[AM05] ThRu2Si2 [I4/mmm]: volume = 17 Å^3/atom
[DFT (PBEsol)] Pt3Mg2O8 [P63mc]: volume = 11 Å^3/atom
[DFT (PBEsol)] Si2GeC [P-4m2], uniaxial strain ∥ [110]: -0.8%: volume = 15 Å^3/atom
[PBE+U] ZrNiNaF7 [Cmcm]: volume = 14 Å^3/atom
[DFT (PBE)] Na4MgTe2Cl2 [I4/mmm], -0.75% uniaxial strain along [110]: volume = 26 Å^3/atom
[DFT (PBE)] Si2GeO6 [C2], +3% (001) biaxial strain: volume = 14 Å^3/atom
[DFT (PBE)] HfTiO4 [I41md], +1.5% biaxial strain in the (001) plane: volume = 12 Å^3/atom
[PET-OMat-S (machine-learned potential)] SnInAg6 [Pmm2]: volume = 20 Å^3/atom
[PET-MAD-S 1.6 (machine-learned potential)] NbTaB2 [Amm2], uniaxial strain ∥ [100]: +3%: volume = 12 Å^3/atom
[PBE+D3(BJ)] Al2SbPO8 [P222]: volume = 15 Å^3/atom
[GFN1-xTB (tight binding)] Sn2GeSi5 [Cm]: volume = 24 Å^3/atom
[DFT (PBEsol)] Cd2SeTe [R3m], -2% (0001) biaxial strain: volume = 30 Å^3/atom